Computed values

harmonic transition-state theory on optB88-vdW//rev-vdW-DF2 run on the reaction Mo(EtCp)2* + O* → Mo(EtCp)* + cyclo[C(CH2CH3)(O)CHCHCHCH]* on Mo(110) (remark: the same calculation in rev-vdW-DF2 missed its lab check on barriers; the saddle is only one stage's, and another may be higher; a lower path, on which other bonds change too, may exist; DFT didn't follow the whole path) finished: log₁₀(k_1/s⁻¹), forward step, per site with θ = 1 for each adsorbed reactant, T = 200 °C = -18.5, log₁₀(k_1/s⁻¹), forward step, per site with θ = 1 for each adsorbed reactant, T = 300 °C = -13.1, log₁₀(k_1/s⁻¹), forward step, per site with θ = 1 for each adsorbed reactant, T = 400 °C = -9.3, log10 of the backward rate constant in site⁻¹ s⁻¹ at 300 °C and unit coverages = 1.9
DD-PBE0 on HSE06 geometries run on α-quartz silica (P3₂21), substitutional N on the O site next to substitutional Ge on the Si site, charge 0, spin 1/2, about C1 symmetry, nucleus: O with 2 Si at 1.61 Å, 2.67 Å from the atom with the most spin finished: Fermi contact hyperfine coupling a_iso of ¹⁷O = -4.95 MHz, uniaxial hyperfine constant b of the oxygen-17 nucleus (A∥ = a + 2b) = -5.82 MHz, ¹⁷O C_Q = -5.39 MHz, Voronoi spin population of the atom = 0.029 electrons
scalar-relativistic CCSD(T) run on pair of neutral Y and Tl atoms in vacuum, lowest electronic state found, head-on collision, by centre-of-mass energy (remark: not checked against measurements; lacks spin-orbit coupling, which matters here; less sure, as one determinant describes the pair poorly) finished: distance of closest approach at 1 eV = 2.310 angstrom, distance of closest approach at 3 eV = 2.149 angstrom
a collision-limit estimate on r2SCAN-D4//PBE0-D3(BJ) run on gas-phase reaction TiCpBr3 → TiCpBr2 + Br (remark: not checked against measurements) finished: upper bound on log10(k∞/s⁻¹) at 200 °C = -17.3, upper bound on log10(k∞/s⁻¹) at 300 °C = -11.4, upper bound on log10(k∞/s⁻¹) at 400 °C = -7.2
r²SCAN run on amorphous indium gallium zinc oxide with an atomic ratio of In:Ga:Zn = 1:3:6, Ga atom (with a share of the trapped electrons; neighbours O at 1.87, 1.92 and 1.92 Å; nearest metal Zn at 2.56 Å; 1.68 Å from the defect) at an O vacancy (charge 0; the missing O was bonded to 1 In, 1 Ga and 2 Zn; nearest metals Ga at 1.7 Å, Zn at 1.7 Å, Zn at 1.9 Å, In at 2.8 Å and Ga at 3.5 Å) (remark: not checked against measurements; a learned potential made the glass; with the core hole its sign may differ) finished: Ga 1s BE shift (initial state only) vs. mean Ga BE of the defect-free film = 0.22 eV, initial-state ΔBE(Ga 1s) vs. the same atom without the defect = 0.24 eV
ωB97X-D3(BJ) run on gaseous MoHCl⁻, sextet, anion of: chlorohydridomolybdenum finished: net Hirshfeld charge on the Mo atom = -0.16 e, net Hirshfeld charge on the H atom = -0.30 e, net Hirshfeld charge on the Cl atom = -0.53 e, Hirshfeld ρ_s(Mo) = 4.82, Hirshfeld ρ_s(H) = 0.05, Hirshfeld ρ_s(Cl) = 0.13
r²SCAN run on tetragonal (P42/nmc) Hf0.25Zr0.75O2 with Sc on 6.25% of the cation sites and compensating vacancies on 1.56% of the O sites, stress-free, one quasi-random Zr23Hf7Sc2O63 cell (remark: not checked against measurements) finished: shortest pseudocubic lattice parameter = 5.083 angstrom, second-longest pseudocubic lattice parameter = 5.083 angstrom, longest edge of the pseudocubic cell = 5.194 angstrom
r2SCAN+rVV10 run on adsorbed ClF₃ on bare amorphous InGaZnO₄, coverage 0.86 per nm², intact (remark: partly dissociated, with a bond stretched by over 18%; one small patch, and a learned potential made the glass; at best metastable, as a reacted form is lower in r2SCAN+rVV10) finished: adsorbate net charge from Bader analysis = -0.27 e, adsorption-induced vacuum level shift = 0.36 eV
r2SCAN + transition-state theory run on H interstitial in amorphous In-Ga-O (In:Ga = 1:2), 180-atom sample no. 2 (remark: a learned potential made the glass; the activation energy is too high, to judge by measurements) finished: log10 D (cm²/s) at 100 °C, q = +1 = -18.5, log10 D (cm²/s) at 200 °C, q = +1 = -14.9, log10 D (cm²/s) at 300 °C, q = +1 = -12.6, log10 D (cm²/s) at 400 °C, q = +1 = -10.9
ωB97M-V//ωB97X-D3(BJ) run on the gas-phase dissociation Ge(OEt)3⁺ → Ge(OEt)2 + OEt⁺ (rearranged) (remark: not checked against measurements) finished: 0 K dissociation energy = 0.90 eV
HSE run on O vacancy near where SiO₂ meets the (1-100) face of 4H-SiC, 4.6 Å into the amorphous SiO2 from interface 2, at a site bonded to 2 Si (remark: one site in one model; one charge is only metastable; this method missed its lab check) finished: ε(-1/-2) − E_VBM, a-SiO₂ = 6.21 eV, depth of the (-1/-2) defect level below the conduction band edge of amorphous SiO₂ = 1.26 eV
transition-state theory on ωB97M-V//r2SCAN+rVV10 run on a-HfO₂ (6.7 OH/nm²), reaction HfCl4 → HfCl3* + Cl* at a full inhibitor layer of butylamine (bound by BuNH2 + OH* → C4H10N* + H2O; 4.2 per nm²), less one molecule per cell,, 1.19 nm² cell, gas at 10 Pa (remark: not checked against measurements; an unconfirmed saddle; one patch of a glass that a learned potential made; the product can fall back, so it assumes a further step that takes 1 s; with estimated vibrations) finished: log10(net TOF / s⁻¹) at 150 °C, without competing reactions = -4.2, log10(net TOF / s⁻¹) at 250 °C, without competing reactions = -3.4, log10(net TOF / s⁻¹) at 350 °C, without competing reactions = -2.9
scalar-relativistic CCSD(T) run on pair of neutral K and Sc atoms in vacuum, lowest electronic state found, spin-unrestricted (remark: unlike r2SCAN's) finished: net unpaired electron count at an internuclear distance of 0.25 Å = 0.00
r²SCAN run on MgO (Fm-3m), Y on Mg's site, charge +1 finished: on-site IFC of Y (isotropic) = 24.1 eV/Å²
r2SCAN-D4//ωB97X-D3(BJ) run on gas-phase protolysis IrCp(CO)2 + N2H4 → Ir(NH2NH)(CO)2 + CpH (remark: the same calculation in ωB97M-V missed its lab check on transition metals' reaction enthalpies) finished: enthalpy of reaction at 298 K = 72.1 kJ/mol
transition-state theory on HSE06-D3(BJ)//r2SCAN+rVV10 run on H-covered Si₀.₅Ge₀.₅(100)-(2×1) in which both atoms of every dimer carry one H each, SiH2Cl2 adsorbed, 1.22 nm² cell (remark: not checked against measurements; one random arrangement of the alloy) finished: log10 k_des (k_des in s⁻¹) for desorption of the intact molecule at 150 °C = 11.6, log10 k_des (k_des in s⁻¹) for desorption of the intact molecule at 250 °C = 12.4, log10 k_des (k_des in s⁻¹) for desorption of the intact molecule at 350 °C = 12.9
rev-vdW-DF2//r2SCAN+rVV10 run on pristine Ru(0001), reaction HfCp(OMe)3 → Hf(C5H5)(OMe)2* + OMe* (HfCp(OMe)3 = (cyclopentadienyl)trimethoxohafnium) at a full inhibitor layer of bis(dimethylamino)dimethylsilane (bound by SiMe2(NMe2)2 → SiC6H17N2* + ½ H2; 1.9 per nm²), 1.57 nm² cell (remark: not checked against measurements; the inhibitors move aside, over an unknown barrier) finished: transition-state level, with the zero of energy at the separated reactants = 1.97 eV, reaction barrier from the adsorbed state = 2.58 eV, change in transition-state energy on inhibition, inhibited minus uninhibited, most favourable site on each surface = 3.82 eV, reaction energy before product desorption, relative to the separated reactants = 1.22 eV
B2GP-PLYP-D3(BJ)//ωB97X-D3(BJ) run on gas-phase dissociative electron attachment e⁻ + Mo(NtBu)Cl → Mo(NtBu)⁻ + Cl (remark: not checked against measurements; spin-contaminated) finished: 0 K thermochemical threshold energy = 4.43 eV
GGA-PBEsol run on copper, substitutional Ag (remark: this method missed its lab check) finished: relaxation volume = 5.8 Å3, slope of the defect formation energy versus biaxial strain in the (111) plane (tensile positive) = -78 meV/%, strain coefficient of the formation energy for uniaxial stress along [100], tension positive = -11 meV/%
ωB97M-V//ωB97X-D3(BJ) run on the gas-phase ion-pair formation e⁻ + BHF → BH⁺ + F⁻ + e⁻ (remark: not checked against measurements) finished: 0 K thermochemical threshold energy = 12.69 eV
detailed balance with unit sticking on r2SCAN+rVV10//rev-vdW-DF2 run on AlH₂(CH₂CHCH₂) on Al/Co-terminated CoAl(110) (remark: the same calculation in rev-vdW-DF2 missed its lab check on binding energies; some starts fell apart, so it may be short-lived; the slab's lower magnetic state isn't used) finished: log10 of the desorption rate constant in s⁻¹ at 200 °C = -25.8, log10 of the desorption rate constant in s⁻¹ at 300 °C = -18.4, log10 of the desorption rate constant in s⁻¹ at 400 °C = -13.3
GGA-PBEsol run on hydroxylated alpha-Al₂O₃ (0001) carrying 15.3 × 10¹⁴ bridging OH/cm², band of the Al-O stretch of OH bonded to two Al (mixed with the motion of the slab's own bonds; one mode per cell) at the reacting site after the step O-H* + SiCl4 → O-SiCl3* + HCl, 1.4 nm² cell (remark: the product may have lower forms) finished: average length of the stretching bonds = 1.814 angstrom
RPBE run on titanium nitride (Fm-3m), in uniaxial strain normal to (110), lateral lattice held (remark: past the first instability in r2SCAN) finished: true tensile stress σ at ε = 9% = 32.6 GPa, true tensile stress σ at ε = 12% = 39.1 GPa, true tensile stress σ at ε = 15% = 43.9 GPa, true tensile stress σ at ε = 18% = 47.3 GPa, true tensile stress σ at ε = 21% = 49.5 GPa, true tensile stress σ at ε = 24% = 50.7 GPa
rev-vdW-DF2 run on the transition state for diffusion of C into the Si-terminated IrSi(011) surface, axes b < a < c, 1.3 C atoms/nm², between its most stable site up to 2.15 Å deep and that 2.15 to 4.3 Å deep (remark: a whole plane shifted sideways, so it may depend on the slab's size) finished: lower frequency of the two C modes orthogonal to the reaction coordinate in a rigid host = 500 cm-1, ν_⊥(C) (higher of two modes perpendicular to the path, fixed host) = 879 cm-1
optB88-vdW//rev-vdW-DF2 run on reaction CHOH* → CH* + OH* on Ir(111) precovered with 7.8 CH per nm², 1.03 nm² cell (remark: the same calculation in rev-vdW-DF2 missed its lab check on clean surfaces' barriers) finished: forward barrier E_a,fwd, referenced to the adsorbed reactant = 0.77 eV, reverse barrier referenced to the products adsorbed separately = 0.72 eV, change in apparent activation energy relative to the clean surface, both measured from the gas phase = 0.52 eV
HISS run on aluminum nitride, Al vacancy, net spin 3 μB at charge 0 and 2 μB at charge -1 finished: mass-weighted lattice relaxation ΔQ between the 0 and -1 charge states = 1.24 amu^½ Å, ΔR_max between charge states 0 and -1 = 0.12 angstrom
r²SCAN run on amorphous indium gallium zinc oxide with an atomic ratio of In:Ga:Zn = 1:1:2, Ga atom (neighbours O at 1.83, 1.84 and 1.87 Å; nearest metal Zn at 2.95 Å; 1.78 Å from the defect) with the most spin in its sphere at an O vacancy (charge +1; the missing O was bonded to 1 Ga and 2 Zn; nearest metals Ga at 1.8 Å, Zn at 2.0 Å, Zn at 2.4 Å, Zn at 3.5 Å and Zn at 3.7 Å) (remark: not checked against measurements; a learned potential made the glass; this method's Ga and In couplings were 30 to 70% too small in two measured radicals; the isotropic part lacks core polarization; this form is never the stable one in HSE06) finished: ⁶⁹Ga Fermi-contact hyperfine constant = 1423 MHz, ⁶⁹Ga principal HFCC (smallest in magnitude) = 1363 MHz, principal ⁶⁹Ga HFCC (middle in magnitude) = 1368 MHz, principal ⁶⁹Ga hyperfine coupling constant of largest magnitude = 1538 MHz
HSE run on polar orthorhombic HfO₂ doped with 12.5% Ce (cation-site basis), dopant-ordered by filling adjacent cation planes perpendicular to the Pca2_1 c axis in turn, stress-free, Hf28Ce4O64 cell (remark: not checked against measurements) finished: calculated bandgap (counting any defect levels) = 4.00 eV
ωB97X-D3(BJ) run on gaseous Nb(NtBu)Cl2, name: (tert-butylimido)dichloroniobium finished: internuclear separation R(Nb–N) = 1.722 angstrom, Nb–Cl distance (center to ligand) = 2.315 angstrom, Cl–Nb–Cl interatomic angle = 134 °, Cl–Nb–N angle = 113 °
transition-state theory on RPBE with r2SCAN+rVV10's prefactor run on single molybdenum adatom on one pseudomorphic layer of Mo on Ta(110) (remark: not checked against measurements; the added element's arrangement is assumed) finished: jump rate per path along the easiest diffusion direction at 25 °C = 33 s⁻¹, jump rate per path along the easiest diffusion direction at 100 °C = 4600 s⁻¹, jump rate per path along the easiest diffusion direction at 250 °C = 1.3e+06 s⁻¹, jump rate per path along the easiest diffusion direction at 400 °C = 2.8e+07 s⁻¹
r2SCAN+rVV10 run on tetragonal (P42/nmc) HfO2 with Ca on 3.12% of the cation sites, compensating vacancies on 1.56% of the O sites and uncompensated vacancies on 1.56% of the O sites, stress-free, one quasi-random Hf31CaO62 cell (remark: the tetragonal cell is distorted, and is tetragonal only on average) finished: effective coordination number (ECN) of Ca = 6.7, mean bond distance of Ca to its bonded neighbours = 2.354 angstrom, effective coordination number (ECN) of Hf = 6.5, mean bond distance of Hf to its bonded neighbours = 2.132 angstrom, effective coordination number (ECN) of O = 3.4, mean bond distance of O to its bonded neighbours = 2.137 angstrom
LAK on r2SCAN geometries run on amorphous indium gallium zinc oxide with an atomic ratio of In:Ga:Zn = 2:1:2, O atom (bonded to 2 Ga and 1 Zn; 3.02 Å from the defect) at an O vacancy holding two H (charge 0; as two H on metals; the missing O was bonded to 1 In, 1 Ga and 2 Zn; nearest metals Zn at 2.0 Å, Zn at 2.0 Å, Ga at 2.5 Å, In at 2.8 Å and Zn at 3.1 Å) (remark: such values missed their lab check; a learned potential made the glass; includes a lasting rearrangement of the glass) finished: nuclear quadrupole coupling constant C_Q of ¹⁷O = 5.38 MHz